{"formula": "dolomite-type SrSn(BO3)2", "sg": "R-3", "xc": "PBE", "crystallographic density Dx [g/cm3]": 4.37, "energy relative to the most stable decomposition products [meV/atom]": -15, "cohesive energy (E_coh) [eV per atom]": 6.00}
{"formula": "LiMnAlF6", "sg": "P312", "xc": "r2SCAN+U", "crystallographic density Dx [g/cm3]": 3.53, "energy relative to the most stable decomposition products [meV/atom]": -17, "expt.": "LiMnAlF6 (trigonal): density = 3.45 g/cm³ (X-ray density)"}
{"formula": "monoclinic Li₂Ni₃GeO₆", "sg": "P2/m, No. 10", "xc": "r2SCAN+U", "crystallographic density Dx [g/cm3]": 5.50}
{"formula": "TlHg2GaTe4", "sg": "I-42m", "xc": "r2SCAN+rVV10", "crystallographic density Dx [g/cm3]": 7.66, "energy relative to the most stable decomposition products [meV/atom]": 93, "cohesive energy (E_coh) [eV per atom]": 2.32, "total density of states (TDOS) at EF [per eV per atom]": 0.07}
{"formula": "tetragonal KBaAs", "sg": "P4/nmm, No. 129", "xc": "PBE", "crystallographic density Dx [g/cm3]": 3.16, "energy relative to the most stable decomposition products [meV/atom]": 47, "cohesive energy (E_coh) [eV per atom]": 2.63}
{"formula": "hexagonal LuCo₅", "sg": "P6/mmm, No. 191", "xc": "PBE", "crystallographic density Dx [g/cm3]": 9.63, "energy relative to the most stable decomposition products [meV/atom]": 39, "cohesive energy (E_coh) [eV per atom]": 4.99, "total density of states (TDOS) at EF [per eV per atom]": 1.66}
{"formula": "orthorhombic ordered Rb₀.₅Na₀.₅O", "sg": "Pnma, No. 62", "xc": "r2SCAN", "crystallographic density Dx [g/cm3]": 3.60, "cohesive energy (E_coh) [eV per atom]": 2.99}
{"formula": "tetragonal BaLa₂Ti₂O₇", "sg": "I4/mmm, No. 139", "xc": "r2SCAN", "crystallographic density Dx [g/cm3]": 6.37, "energy relative to the most stable decomposition products [meV/atom]": 11, "cohesive energy (E_coh) [eV per atom]": 6.70, "total density of states (TDOS) at EF [per eV per atom]": 0.26}
{"formula": "Cs2PbF6", "sg": "P-3m1", "xc": "r2SCAN+rVV10", "crystallographic density Dx [g/cm3]": 5.67, "energy relative to the most stable decomposition products [meV/atom]": -64, "cohesive energy (E_coh) [eV per atom]": 3.81}
{"formula": "orthorhombic CsRbMgBr₂Cl₂", "sg": "Pnma, No. 62", "xc": "r2SCAN", "crystallographic density Dx [g/cm3]": 3.20, "energy relative to the most stable decomposition products [meV/atom]": 28, "cohesive energy (E_coh) [eV per atom]": 3.28}
{"formula": "GdPt5B2", "sg": "C2/m", "xc": "r2SCAN", "crystallographic density Dx [g/cm3]": 15.90, "energy relative to the most stable decomposition products [meV/atom]": 107, "cohesive energy (E_coh) [eV per atom]": 6.21, "total density of states (TDOS) at EF [per eV per atom]": 0.33}
{"formula": "hexagonal LuTi₃", "sg": "P6₃/mmc, No. 194", "xc": "r2SCAN", "crystallographic density Dx [g/cm3]": 6.68, "energy relative to the most stable decomposition products [meV/atom]": 127, "cohesive energy (E_coh) [eV per atom]": 4.47, "total density of states (TDOS) at EF [per eV per atom]": 0.98}